Computed values

r2SCAN meta-GGA predicts that Bi1 La1 Ni2 Si1 in No. 107 has a volume of 19.3 Å³ per atom. DFT-LDA gives ordered AlSe0.875S0.125 in No. 6 a volume of 23.6 Å³ per atom.